formula, symmetry, system, method, remark, substitution energy [eV]
Hf2Rh, Fd-3m, "Ta substituting for Hf (6-fold site), 1 in 16", DFT (PBEsol), -, 0.55
hexagonal LaPPd, #194, "Ag_Pd center, 1 of 8 replaced", MACE-MPA-0 (machine-learned potential), -, 1.28
orthorhombic In2Mg5Sr, #71, "Al_In center, 1 of 6 replaced", PET-OMat-S (machine-learned potential), doubtful: it relaxed to a cell whose proportions differ from the given one's by over 8%, 0.42
delafossite YCuO2, R-3m, "Hf substituting for Y, 1 in 7", HSE06 hybrid DFT, doubtful: it includes the strain energy of another functional's geometry, 2.13
Pd3AuSn2Sb6, R-3, "Ag substituting for Pd, 1 in 6", r2SCAN+rVV10+SOC, doubtful: it includes the strain energy of another functional's geometry, 1.45
orthorhombic CdCu2Se2SnTe2, #42, "As_Te center, 1 of 8 replaced", r2SCAN meta-GGA, -, 0.65
Y3SnTe2, C2/c, "P substituting for Te (site 2 of 2), 1 in 12", DFT (PBEsol), -, -0.32
tetragonal Cs2F5In, #123, "Rb_Cs center, 1 of 8 replaced", PET-MAD-S 1.6 (machine-learned potential), -, 0.17
Ag2ZnSnS3Te, P1, "I substituting for Te, 1 in 5", r2SCAN+rVV10, doubtful: it includes the strain energy of another functional's geometry, -0.12
AlB2, P6/mmm, "Ti substituting for Al, 1 in 24", optPBE-vdW, doubtful, -2.52
rhombohedral As2CaIn2O7, #155, "Bi_As center, 1 of 6 replaced", DFT (PBEsol), -, 0.06
hexagonal AsGa3N2, #186, "Si_Ga center (next to 4 N), 1 of 24 replaced", N12, doubtful: it includes the strain energy of another functional's geometry, 0.25
monoclinic Ge2HfO8Sn, #6, "S_O center (site 6 of 8), 1 of 32 replaced", SevenNet-0 (machine-learned potential), -, 3.95
monoclinic Ga2Sn3Sr3, #11, "Zn_Sn center (9-fold site), 1 of 12 replaced", r2SCAN+rVV10, -, 0.88
triclinic MgS7TeZn7, #1, "Bi_Zn center (site 3 of 7), 1 of 14 replaced", r2SCAN meta-GGA, -, 3.34
hexagonal pentatitanium trisilicide, #193, "Re_Si center, 1 of 12 replaced", r2SCAN meta-GGA, -, 2.44
trigonal C3MoSiTa, #156, "Ge_C center (next to 3 Mo and 1 Ta), 1 of 12 replaced", r2SCAN meta-GGA, -, 0.82
MoN, P63/mmc, "Au substituting for Mo (site 2 of 2), 1 in 16", r2SCAN+SOC, doubtful: it includes the strain energy of another functional's geometry, 5.55
trigonal PtS4Se4Sn3, #156, "Al_Sn center (site 1 of 3), 1 of 9 replaced", PET-MAD-S 1.6 (machine-learned potential), doubtful: it includes the strain energy of another functional's geometry, -0.75
CaTiGe2O7, C2, "F substituting for O (site 2 of 4), 1 in 21", r2SCAN meta-GGA, -, 0.47
trigonal Co5Ge4Ni2, #156, "Ga_Co center (next to 7 Co, 6 Ge and 1 Ni), 1 of 15 replaced", DFT (PBEsol), -, 0.34
cubic IrLiSiTi, #216, "Ca_Li center, 1 of 16 replaced", DFT-LDA, doubtful: it includes the strain energy of another functional's geometry, 2.62
orthorhombic copper germanium sulfide, #44, "N_S center (next to 3 Cu and 1 Ge), 1 of 15 replaced", HSE06 hybrid DFT, -, 2.57
Sc5Ni2Sn, Fmmm, "Pd substituting for Ni, 1 in 8", MS1, doubtful: it includes the strain energy of another functional's geometry, -0.97
In4Al3P4As3, Cm, "Si substituting for As (site 2 of 3), 1 in 9", SevenNet-0 (machine-learned potential), -, 1.07
monoclinic NiSe6V2, #12, "S_Se center (site 2 of 3), 1 of 18 replaced", rVV10, -, -0.50
HfWSi, Pnma, "Ru substituting for Hf, 1 in 8", HSE06 hybrid DFT, -, 2.26
LaCN2F, Cmcm, "As substituting for N, 1 in 20", BEEF-vdW, doubtful: it includes the strain energy of another functional's geometry, 3.66
delta′-dititanium nitride, -, "Zr_Ti center, 1 of 20 replaced", r2SCAN meta-GGA, -, 0.43
SrIn2SnO6, R3, "Rb substituting for Sr, 1 in 4", optB88-vdW, doubtful: it includes the strain energy of another functional's geometry, 5.30
rhombohedral CoGa4Ru2Sc, #166, "Ir_Co center, 1 of 4 replaced", DFT-LDA, doubtful: it includes the strain energy of another functional's geometry, -0.21
tetragonal As4CdGa2Sn, #121, "Pb_Sn center, 1 of 5 replaced", r2SCAN meta-GGA, -, 0.60